First-principles data

- 4H-SiC (space group P63mc), C on Si's site next to vanadium (V, which isn't a vacancy) on Si's site, 4H polytype, charge -1, C1 symmetry, local vibrational mode: the 3rd highest of 5 found about its light atoms, mostly of atoms other than the defect's C, in a phonon gap: r2SCAN (remark: its lab check passed, but had no case like this; the defect has a further local mode, which wasn't calculated) isotope shift of the harmonic wavenumber (¹³C in place of ¹²C at the defect's C) -2.5 cm-1
- zinc-blende SiGe (space group F-43m), B on Ge's site next to interstitial O, an ordered alloy, charge -1, Cs symmetry, local vibrational mode: the highest of 11, shared by the defect's B and O: r2SCAN isotope shift of the harmonic wavenumber (¹⁸O in place of ¹⁶O at the defect's O) -47.2 cm-1, isotope shift of the harmonic wavenumber (¹⁰B in place of ¹¹B at the defect's B) 12.6 cm-1, isotope shift of the harmonic wavenumber (³⁰Si in place of ²⁸Si at a Si 1.59 Å from the defect's O) -3.3 cm-1
- zincblende InP (space group #216), nearest-neighbor Mg_In–P_In pair, charge 0, C1 symmetry, local vibrational mode: the 5th highest of 12 found about its light atoms, mostly of atoms other than the defect's P and Mg, in a phonon gap: r2SCAN (remark: its lab check passed, but had no case like this; further local modes may be missing) isotope shift of the harmonic wavenumber (²⁶Mg in place of ²⁴Mg at the defect's Mg) -0.4 cm-1